Simulation summary

- SrFeIrP2 [I-4m2]: HSE formation energy per atom -0.66 eV atom⁻¹